## Pca2_1 ZrO2 (001) slab in vacuum (6 cation layers), polarization along c, 1×2 cell, OH⁻-capped positive face and H⁺-capped negative face with 2 of each per cell, 1 Y replacing Zr with 1 extra H on interstitial sites per 53 Å² cell, dopants in the outermost cation layer of the OH⁻-capped face
r2SCAN+rVV10 results
remark: this method missed its lab check; includes a lasting rearrangement of the host
E_seg (vs. film center, negative = favorable): -0.997 eV per Y